* CaAu2In (I4/mmm): DFT (r2SCAN) theoretical electronic band gap 0.00 eV
* BaIn<sub>2</sub>Cl<sub>2</sub>Br<sub>2</sub> (#12), lattice fixed to that of In<sub>2</sub>PbCl<sub>2</sub>Br<sub>2</sub>: hybrid DFT (HSE06) theoretical electronic band gap 3.13 eV